Computed values

Q: What does r²SCAN give for LaP5 (P21/m) (at 600 K)?
A: The lattice thermal conductivity κL of an individual 100 nm crystallite along the a axis is 1.2 W/m-K, the lattice thermal conductivity along the b axis within a single 100 nm grain is 1.6 W/m-K and the grain-interior phonon thermal conductivity parallel to c at 100 nm grain size is 0.74 W/m-K.

Task: estimate the r2SCAN+U result for MgVO₂ (Fd3̄m) (calculated at 600 K).
Answer: phonon frequency below which 50% of the heat is carried 96 cm⁻¹ and phonon frequency below which 90% of the heat is carried 294 cm⁻¹

Task: estimate the r²SCAN result for TiNi₂Cu (Pmmn).
Answer: ħω_p 4.2 eV, rms Fermi velocity √⟨v_F²⟩ 0.41 ×10⁶ m/s, Allen–Dynes logarithmically averaged phonon energy 21 meV, coupling-weighted RMS phonon energy 24 meV, Eliashberg function moment 2∫ω α²F(ω) dω 130 meV² and phonon energy at 50% of the integrated e-ph coupling strength λ 22 meV

Task: estimate the HSE result for cubic Mn₃B₇O₁₃Br.
Answer: clamped-ion dielectric permittivity ε(∞) 3.20, real part of the refractive index 1.79, birefringence Δn 0.000, sub-bandgap reflectance 0.080 and αel 23.3 Å³ per formula unit

Q: What does r2SCAN and HSE06 give for Ba₆PtRu₂O₁₂Cl₂ (P3̄m1)?
A: The clamped-ion dielectric permittivity ε(∞) is 3.71, the ionic dielectric constant is 10.3, the real part of the refractive index is 1.93, the birefringence Δn is 0.029, the sub-bandgap reflectance is 0.100 and the αel is 50.4 Å³ per formula unit.

Q: What does r2SCAN+rVV10 give for NdSBr (P2₁/c) (calculated at 600 K)?
A: The κL is 1.1 W/m-K, the lattice contribution to thermal conductivity in the isotopically pure limit is 1.1 W/m-K, the lattice thermal conductivity at a grain size of 100 nm is 0.95 W/m-K, the lattice thermal diffusivity αL is 0.74 mm²/s, the heat capacity at constant volume (Cv) is 1.46 MJ/(m³ K) and the heat-capacity-weighted anharmonic phonon linewidth as a percentage of frequency is 4.7.

Task: estimate the r²SCAN result for Mn₃Pd₅ (Cmmm) (calculated at 600 K).
Answer: phonon frequency below which 50% of the heat is carried 74 cm⁻¹ and phonon frequency below which 90% of the heat is carried 144 cm⁻¹

Q: What does r²SCAN give for Na5Nd4Si4O16F (I-4) (remark: signs depend on the cell's orientation)?
A: The second harmonic generation (SHG) coefficient d31 is -0.29 pm/V and the second harmonic generation (SHG) coefficient d14 is 0.01 pm/V.